Simulation summary

## monoclinic hafnia, Sr_{Hf}, net spin 1 μB at charge -1 and 0 μB at charge -2
HSE results
remark: one charge is never the lowest (negative U)
transition level above valence band (-1/-2): 1.11 eV
transition level below conduction band (-1/-2): 4.61 eV

## gas-phase reaction Ca(iPr-amd)2 + H2O → Ca(OH)(iPr-amd) + HiPr-amd, iPr-amd: N,N'-diisopropylacetamidinato
ωB97M(2)//PBE0-D3(BJ) results
remark: not checked against measurements
reaction enthalpy at 298 K: 43.3 kJ/mol

## initially clean m-ZrO₂(1̄11) after O → 2 F exchange at 5.3 O sites per nm², removal of one surface atom as ZrF4(g), 1.33 nm² cell
RPBE//r2SCAN+rVV10 results
remark: not checked against measurements; an upper bound
removal energy (at the easiest site found, with any ligands taken from the surface): 1.83 eV

## an O vacancy near the interface of amorphous Al2O3 on amorphous SiO2, 4.4 Å into the amorphous Al2O3 from interface 1, at a site bonded to 3 Al
HSE results
remark: one site in one model; includes a wider rearrangement of the stack; not converged with the cell's size; a lower structure may be missing; this method missed its lab check
effective correlation energy U (charge +1): -0.31 eV

## atomic O adsorbed on TiN(111), with a full layer of NH in the places of the next N, coverage 1.08 per nm²
vdW-DF2 results
remark: an idealized termination; a bond of the surface opens
shortest bond from adsorbate O to surface Ti: 1.67 Å

## non-polar orthorhombic (Pbcn) ZrO2 with Sn on 18.8% of the cation sites, stress-free, one quasi-random Zr26Sn6O64 cell
r²SCAN results
remark: not checked against measurements
calculated band gap (counting any defect levels): 4.47 eV

## amorphous In-Ga-Zn oxide (In:Ga:Zn = 2:2:1), Ga atom (neighbours O at 1.84, 1.88, 1.93, 2.01 and 2.11 Å; nearest metal Zn at 3.02 Å), defect-free, quenched sample 5
LAK ΔSCF on r2SCAN geometries results
remark: not checked against measurements; a learned potential made the glass
core-level Ga 2p binding-energy shift (relative to its element's mean in the defect-free film): -0.36 eV

## gaseous SnCl3(OH)⁺, doublet, cation of: trichloro(hydroxo)tin
ωB97X-D3(BJ) results
highest Hirshfeld spin population on one Cl atom: 0.40
Hirshfeld spin population on the hydroxo ligand: 0.60

## NiSi(010) (Pnma, b < a and b < c) with 14.2 H atoms per nm² adsorbed on the clean surface, removal of one surface atom as Ni(g), 1.13 nm² cell
RPBE//r2SCAN+rVV10 results
remark: not checked against measurements; a rebuilt layer, which a real surface needn't reach; an upper bound; the starting surface has a lower form
removal energy (at the easiest site found, with any ligands taken from the surface): 5.17 eV

## the gas-phase dissociative electron attachment e⁻ + RhHCl2 → RhHCl⁻ + Cl
ωB97M-V//ωB97X-D3(BJ) results
remark: not checked against measurements; a ground state's spin is unsure
thermochemical threshold energy at 0 K: 0.63 eV

## gas-phase dissociative ionization e⁻ + GaCl2(OMe) → GaCl2 + OCH3⁺ (rearranged) + 2 e⁻
PBE0-D3(BJ)//ωB97X-D3(BJ) results
remark: not checked against measurements
thermochemical threshold energy at 0 K: 10.78 eV

## orthorhombic HZO (HfZrO₄) [#65], N_{O}, on the 4g site with 1 Hf + 2 Zr neighbours at a mean 2.10 Å
r²SCAN results
distance from the N atom to its nearest neighbour, O (charge +5): 1.27 Å
displacement of the N atom from the lattice site (charge +5): 1.95 Å

## In-Ga-Zn oxide (amorphous, 3:1:2 metal atomic ratio), O atom (neighbours Ga at 1.84 Å (which has 4 O), Ga at 1.87 Å (4 O), Ga at 2.04 Å (5 O); H at 2.11 Å; 2.11 Å from the defect) at interstitial H (charge -1; as H on metal; nearest metals In at 1.7 Å, Ga at 1.9 Å, Zn at 2.9 Å, Ga at 3.0 Å and Ga at 3.2 Å)
LAK ΔSCF on r2SCAN geometries results
remark: not checked against measurements; a learned potential made the glass; usually not the lowest form at this charge; without the cell's charged background, about 0.2 eV higher per unit of positive charge
core-level O 1s binding-energy shift (relative to its element's mean in the defect-free film): -0.09 eV

## clean C54-TiSi₂(001), P atom (bonded to 3 H, and to Ti of the surface) of intact adsorbed PH3, coverage 0.64 per nm²
RPBE ΔSCF on r2SCAN+rVV10 geometries results
remark: its lab check passed, but had no case like this; the thin slab distorts; the surface is metastable, as it has a lower form; at best metastable, as a reacted form is lower
core-level P 2p3/2 binding energy (from the Fermi level, calibrated to one measured line): 131.05 eV

## gaseous CH2F, name: fluoromethyl radical
ωB97M-V without VV10//ωB97X-D3(BJ) results
remark: not checked against measurements
mean static electronic polarizability: 2.47 Å³

## the aqueous cleavage of the Si-Si bond of Si(SiH3)2F-SiH3 (a cluster model of silicon) by OH⁻, 3 further explicit waters, etchant at 1 mol/L, associative path
LC-ωPBE-D3(BJ)/SMD//B3LYP-D4 results
remark: this method missed its lab check; the change with temperature is unreliable; rough, as its top isn't a saddle
log10 of the Eyring rate per bond in s⁻¹ (80 °C, 1 mol/L of etchant): 6.3